Computed values

With rev-vdW-DF2+U, we obtain for tialite (aluminum titanate) a calculated widest gap near the Fermi level of 3.517 eV and a calculated gap between filled and empty levels of 3.517 eV.